Compound; Space group; System; Functional; Remark; Result; measured
freestanding (001)-oriented antipolar Pbca ZrO₂ thin film with a thickness of 6 cation layers; -; planes indexed in a 10.1 × 5.3 × 5.1 Å lattice, strained by +1.5% along both in-plane axes, bare surfaces; LDA on r²SCAN+rVV10 geometries; "not checked against measurements; it may have no barrier to the lower form; only metastable"; "surface energy (mean of both faces, relative to the equally strained crystal) 1.83 J/m²; energy relative to the bulk monoclinic (P21/c) phase without strain 593.6 meV per cation; magnitude of the difference between its faces' vacuum levels 0.00 eV"; -
a free-standing (001) film of 6 cation layers cut from tetragonal (P42/nmc) Hf0.5Zr0.5O2; -; indexed on a 3.6 × 3.6 × 5.2 Å cell, Hf and Zr in alternate planes, with 1 × (O added as a peroxide) on each face per 26 Å² cell; one-shot HSE06 on r²SCAN+rVV10 orbitals and geometries; "not checked against measurements; it may have no barrier to the lower form; only metastable"; "surface energy (mean of both faces, relative to the crystal and free O2 at 0 K) 1.45 J/m²; energy relative to the bulk monoclinic (P21/c) phase and free O2 at 0 K 512.5 meV per cation"; -
a free-standing (010) film of 10 cation layers cut from β (C2/m) Ga2O3; -; indexed on a 12.2 × 3.0 × 5.8 Å cell, with 2 × (O replaced by 2 Cl) on each face per 69 Å² cell; PBEsol on r²SCAN+rVV10 geometries; not checked against measurements; "surface energy (mean of both faces, relative to the crystal and free HCl and H2O at 0 K) 0.53 J/m²; energy relative to the bulk β (C2/m) phase and free HCl and H2O at 0 K 115.2 meV per cation; energy change from the bare film (per O replaced by 2 Cl, taking up HCl and giving off H2O, negative if favorable) -1.786 eV; magnitude of the difference between its faces' vacuum levels 0.00 eV"; -
Co(404̄1) surface; P6₃/mmc; unreconstructed stepped surface, (101̄0) terraces with closely spaced top two planes, edge termination second lowest in PBEsol energy, with 6-fold coordinated Co as its least coordinated atom; LDA on rescaled PBEsol geometries; not checked against measurements; surface energy 3.23 J/m²; Co (Fm-3m): mean surface energy = 1.95 J/m² (solid at melting point)
freestanding (001)-oriented antipolar Pbca HfO₂ thin film with a thickness of 6 cation layers; -; planes indexed in a 10.0 × 5.2 × 5.0 Å lattice, strained by -1.5% along both in-plane axes, bare surfaces; LDA on r²SCAN+rVV10 geometries; "not checked against measurements; it may have no barrier to the lower form; only metastable"; "surface energy (mean of both faces, relative to the equally strained crystal) 2.07 J/m²; energy relative to the bulk monoclinic (P21/c) phase without strain 575.0 meV per cation; magnitude of the difference between its faces' vacuum levels 0.00 eV"; -